Calculated properties

a (100)-oriented HfMgZn surface (P4/nmm, #129) (9.6 Å thin film) was studied in hybrid DFT (HSE06), where its near-Fermi-level density of states (DOS, window half-width ≈ 0.2 eV) equals 0.459 states/eV per atom.

Within BEEF-vdW, Au2TiZn2 (Cmcm, #63) is found to have a near-Fermi-level density of states (DOS, window half-width ≈ 0.2 eV) of 0.465 states/eV per atom.

Within DFT (r2SCAN), a (010)-oriented uranium monosilicide surface (Pnma, #62) (7.0 Å thin film) is found to have a near-Fermi-level density of states (DOS, window half-width ≈ 0.2 eV) of 1.174 states/eV per atom, a spin polarisation of the electronic states near the Fermi level of 22.06 % and a highest spin moment of any atom of 1.904 Bohr magnetons.

Within rVV10, titanium diselenide (R-3m, #166) is found to have a near-Fermi-level density of states (DOS, window half-width ≈ 0.2 eV) of 0.307 states/eV per atom and an average Fermi velocity of 3.544 10⁵ m/s.